{"compound": "a-C:H with a hydrogen content of 36 at.% (simulation cell C₉₆H₅₄)", "system": "reaction C=C + HBr → C(Br)-CH of one molecule with one C=C bond, at one 1.35 Å bond picked for a low transition state, with the attacked C bonded to 1 H and 2 C, and the double bond's other C to 1 H and 2 C at angles of 118° and 125° to the bond, at the transition state", "method": "r2SCAN+rVV10", "remark": "the glass is a bond-switching model; the highest of 2 saddles", "Bader charge of the attacked C [e]": 0.04, "Bader charge of the double bond's other C [e]": 0.01, "Bader charge of the molecule's Br [e]": -0.64, "Bader charge of the transferred H [e]": 0.05}